crystal  case  functional  remark  initial-state chemical shift of the O 1s binding energy from its mean in the defect-free film [eV]  initial-state oxygen 1s core-electron binding energy minus that of the same atom without the defect [eV]
a-InGaZnO4 (cooling rate 3 K/ps)  O atom (bonded to 1 In and 2 Ga; 3.33 Å from the defect) at interstitial H (charge -1; as a hydroxyl; nearest metals Zn at 2.4 Å, Ga at 2.5 Å, In at 2.6 Å, In at 2.7 Å and Zn at 3.0 Å)  r2SCAN meta-GGA  not checked against measurements; a learned potential made the glass; it may ionize in a larger cell; metals trap two of the electrons, and in HSE06 such forms are almost never as stable as charge +1; includes a lasting rearrangement of the glass; without the cell's charged background, about 0.2 eV higher per unit of positive charge; with the core hole its sign may differ  0.09  -0.03